First-principles data

* monoclinic Co2Al9(001)/tetragonal PbF4(001): r2SCAN+rVV10 (remark: this method failed a lab check: work of separation) separation work 7.66 J m⁻²
* fcc Ag(100)/cubic SrO(100): r2SCAN+rVV10 (remark: this method failed a lab check: work of separation) separation work 0.686 J m⁻²